Compound	Symmetry	System	Method	Remark	Result	experiment
Mg5Hf3	P4/mmm, No. 123	-	vdW-DF2	doubtful: it relaxed to a cell whose proportions differ from the given one's by over 8%	density of states within about 0.4 eV of the Fermi level 0.693 states/eV per atom	-
SrSnSe3	C2, No. 5	-	HSE06	-	calculated band gap 0.00 eV	-
Ru9Ir7	P3m1	-	PBEsol	-	density of states within about 0.4 eV of the Fermi level 0.907 states/eV per atom; shear modulus (Hill average) 175.9 GPa; Young's modulus (Hill average) 454.9 GPa; elastic constant C11 640.2 GPa; elastic constant C12 225.2 GPa; elastic constant C13 218.6 GPa	-
K4AuCuP2	C2/m, No. 12	-	PBEsol	-	volume 26.2 Å³ per atom	-
Mg3Y4Bi	R-3m	(10-10) surface, 7.7 Å film	WC	-	work function 2.60 eV	-
chalcopyrite CuGaTe2	-	-	PBEsol	-	onset of strong absorption (10 per μm) 1.283 eV; reflectance at 589 nm 35.95 %; refractive index at 589 nm 3.392; extinction coefficient at 589 nm 1.377; refractive index at 193 nm 1.376; extinction coefficient at 193 nm 2.203	refractive index = 3.3 (chalcopyrite)
Cd3Zn3S4Te2	Cm, No. 8	neutral Cd-on-Te antisite (next to 1 Cd and 3 Zn), 36-atom supercell, elemental reference states	HSE06	doubtful: it includes the strain energy of another functional's geometry	formation energy 2.50 eV	-
Zr2O (001)	P42/mnm, No. 136	6.5 Å thick layer	r²SCAN+D3(BJ)-ATM	-	surface energy 2.08 J/m²	-
ZrCo4P2 (001)	P42/mnm, No. 136	8.7 Å thick layer	HSE06	-	density of states within about 0.2 eV of the Fermi level 0.217 states/eV per atom; spin polarisation near the Fermi level 10.03 %; largest spin moment on one atom 1.789 μB	-
ordered In0.5Ga0.5S0.5Te0.5	-	Co substituting for Ga in a sheet, site fraction 1/9	r²SCAN+rVV10	doubtful	work function 5.44 eV	-
ordered SrMg0.5Zn0.5 (110)	P4/mmm, No. 123	8.2 Å thick layer	LDA	-	calculated band gap 0.00 eV	-
Nb2Pd (101)	I4/mcm, No. 140	4.0 Å thick layer	BEEF-vdW	-	density of states within about 0.2 eV of the Fermi level 0.934 states/eV per atom	-
B5P2As2Sb	Imm2, No. 44	-	LC-ωPBE	-	calculated widest gap near the Fermi level 5.538 eV; calculated gap between filled and empty levels 5.538 eV	-
ordered Mg0.75Zn0.25O	R3m, No. 160	Ag substituting for Mg (site 2 of 6), 16.7% Ag-doped	r2SCAN	-	net spin moment of the cell 1 μB; largest spin moment on one atom 0.394 μB	-
ordered V2In0.5Al0.5C	P-6m2, No. 187	-	HSE06	-	density of states within about 0.4 eV of the Fermi level 0.427 states/eV per atom	-
HgSnBi2 (110)	Fm-3m, No. 225	10.8 Å thick layer	HSE06	doubtful	density of states within about 0.2 eV of the Fermi level 0.462 states/eV per atom	-